Task: estimate the r²SCAN+U result for triclinic SrPuO$_{2}$(SeO$_{3}$)$_{2}$ in P$\bar{1}$.
Answer: absolute value of the spin moment μ$_{S}$ at the Pu site (SOC included) 1.53 μB and total spin moment (SOC included) 1.87 μB per formula unit

Task: estimate the r²SCAN+U result for monoclinic Ag$_{2}$Ni$_{2}$PtO$_{6}$ in C2/m.
Answer: absolute value of the spin moment μ$_{S}$ at the Ag site (SOC included) 0.17 μB, absolute value of the spin moment μ$_{S}$ at the Ni site (SOC included) 1.45 μB and total spin moment (SOC included) 2.04 μB per formula unit

Task: estimate the r²SCAN+U+rVV10 result for monoclinic CdMnI$_{4}$ in C2/m.
Answer: absolute value of the spin moment μ$_{S}$ at the Mn site (SOC included) 4.63 μB

Task: estimate the r2SCAN result for rhombohedral MnPt$_{4}$Al$_{3}$ in R$\bar{3}$m.
Answer: absolute value of the spin moment μ$_{S}$ at the Mn site (SOC included) 4.09 μB and total spin moment (SOC included) 4.42 μB per formula unit

Q: What does r²SCAN+U give for triclinic Li$_{4}$Fe$_{3}$Cr$_{3}$Sn$_{2}$O$_{16}$ in P1?
A: The absolute value of the spin moment μ$_{S}$ at the Fe site (SOC included) is 3.94 μB.

Task: estimate the r2SCAN result for tetragonal Ba$_{2}$RhPd$_{4}$Sb$_{3}$ in P$\bar{4}$m2.
Answer: absolute value of the spin moment μ$_{S}$ at the Rh site (SOC included) 0.75 μB and total spin moment (SOC included) 1.11 μB per formula unit

Q: What does r2SCAN give for tetragonal TiV$_{2}$Pt$_{9}$ in P4/mmm?
A: The absolute value of the spin moment μ$_{S}$ at the V site (SOC included) is 1.73 μB and the total spin moment (SOC included) is 3.06 μB per formula unit.

Q: What does r2SCAN give for Tl3Rh2NpSe6 in C2/m?
A: The absolute value of the spin moment μ$_{S}$ at the Np site (SOC included) is 2.92 μB.

Q: What does r²SCAN+U give for Cs2TlCuF6 in I4/mmm?
A: The absolute value of the spin moment μ$_{S}$ at the Cu site (SOC included) is 0.75 μB.

Task: estimate the r²SCAN+rVV10 result for monoclinic LiGeVTe$_{3}$ in P2$_{1}$/m.
Answer: absolute value of the spin moment μ$_{S}$ at the V site (SOC included) 2.10 μB

Q: What does r2SCAN give for orthorhombic Sr$_{2}$AgNpS$_{5}$ in Cmc2$_{1}$?
A: The absolute value of the spin moment μ$_{S}$ at the Np site (SOC included) is 2.24 μB.

Q: What does r2SCAN give for La3Ce2PuN6 in C2/m?
A: The absolute value of the spin moment μ$_{S}$ at the Ce site (SOC included) is 0.43 μB, the absolute value of the spin moment μ$_{S}$ at the Pu site (SOC included) is 3.88 μB and the total spin moment (SOC included) is 5.43 μB per formula unit.

Task: estimate the r2SCAN result for trigonal EuRuTeO$_{6}$ in P$\bar{3}$1c.
Answer: absolute value of the spin moment μ$_{S}$ at the Eu site (SOC included) 6.31 μB, absolute value of the spin moment μ$_{S}$ at the Ru site (SOC included) 0.89 μB and total spin moment (SOC included) 4.98 μB per formula unit

Task: estimate the r2SCAN result for WFe4Pt5 in P4/mmm.
Answer: absolute value of the spin moment μ$_{S}$ at the Fe site (SOC included) 3.28 μB

Q: What does r²SCAN+U give for triclinic KPuSn$_{2}$F$_{8}$ in P$\bar{1}$?
A: The absolute value of the spin moment μ$_{S}$ at the Pu site (SOC included) is 4.18 μB and the total spin moment (SOC included) is 4.86 μB per formula unit.

Task: estimate the r2SCAN result for Sr3Y2PuN6 in C2/m.
Answer: absolute value of the spin moment μ$_{S}$ at the Pu site (SOC included) 2.22 μB and total spin moment (SOC included) 1.89 μB per formula unit

Q: What does r2SCAN give for MoNi3Pt4 in I4/mmm?
A: The absolute value of the spin moment μ$_{S}$ at the Pt site (SOC included) is 0.13 μB.

Task: estimate the r²SCAN+U+rVV10 result for cubic Fr$_{2}$NaCrCl$_{6}$ in Fm$\bar{3}$m.
Answer: absolute value of the spin moment μ$_{S}$ at the Cr site (SOC included) 2.75 μB

Q: What does r2SCAN give for hexagonal PuHS in P$\bar{6}$m2?
A: The absolute value of the spin moment μ$_{S}$ at the Pu site (SOC included) is 4.02 μB and the total spin moment (SOC included) is 4.83 μB per formula unit.

Q: What does r²SCAN+U give for monoclinic CuIrTaO$_{6}$ in Pc?
A: The absolute value of the spin moment μ$_{S}$ at the Cu site (SOC included) is 0.71 μB and the absolute value of the spin moment μ$_{S}$ at the Ir site (SOC included) is 0.63 μB.

Q: What does r2SCAN give for tetragonal Ta$_{2}$FePd$_{9}$ in P4/mmm?
A: The absolute value of the spin moment μ$_{S}$ at the Fe site (SOC included) is 3.45 μB.

Q: What does r²SCAN+U give for tetragonal Tl$_{2}$CuMnCl$_{6}$ in I4/m?
A: The absolute value of the spin moment μ$_{S}$ at the Cu site (SOC included) is 0.50 μB, the absolute value of the spin moment μ$_{S}$ at the Mn site (SOC included) is 4.33 μB and the total spin moment (SOC included) is 4.00 μB per formula unit.

Task: estimate the r2SCAN result for tetragonal TiFeIr$_{2}$ in P4/mmm.
Answer: absolute value of the spin moment μ$_{S}$ at the Fe site (SOC included) 3.12 μB

Task: estimate the r2SCAN result for Ag2Sc2US6 in C2/m.
Answer: absolute value of the spin moment μ$_{S}$ at the U site (SOC included) 1.75 μB